Crystal, Case, Functional, Remark, Result
amorphous InGaZnO4 (cooled at 3 K/ps), "O atom (bonded to 1 Ga and 2 Zn; 2.90 Å from the defect) at interstitial H (charge +1; as a hydroxyl; nearest metals Zn at 2.4 Å, In at 2.7 Å, Zn at 2.9 Å, Ga at 3.0 Å and Zn at 3.0 Å)", r²SCAN, "not checked against measurements; a learned potential made the glass; includes a lasting rearrangement of the glass; without the cell's charged background, about 0.2 eV higher per unit of positive charge; with the core hole its sign may differ", initial-state chemical shift of the O 1s binding energy from its mean in the defect-free film -0.42 eV; initial-state chemical shift of the O 1s XPS binding energy from the same atom's defect-free value 0.01 eV
"methylated a-SiO2 representing SiOCH, with surface densities of 2.8 nm⁻² for Si-CH3 and 1.4 nm⁻² for OH", "H2 adsorbed on a full inhibitor layer of HCOOH (bound by HCOOH + OH* → CHO2* + H2O; 1.4 per nm²), slab cell with a surface area of 1.45 nm²", HSE06-D3(BJ)//r2SCAN+rVV10, r2SCAN+rVV10 missed its lab check on layers' densities and losses; one patch of a glass that a learned potential made; the slab may have a lower form, "adsorption energy of the intact molecule, negative when bound -0.11 eV"
Zn(C2H5)2F* dissociation into Zn(C2H5)F* and C2H5* on Ru(0001), -, optB88-vdW//rev-vdW-DF2, the same calculation in rev-vdW-DF2 missed its lab check, activation barrier relative to the adsorbed reactant 0.01 eV
a-HfO2 (6.7 OH/nm²) after the reaction O-H* + Ru(EtCp)2 → O-Ru(EtCp)* + EtCpH, "H2 adsorbed, slab cell with a surface area of 1.19 nm²", optB88-vdW//r2SCAN+rVV10, not checked against measurements; one patch of a glass that a learned potential made; the adsorbed molecule has a nearly broken bond; the reference surface relaxed to a lower form, "adsorption energy of the intact molecule, negative when bound -0.16 eV"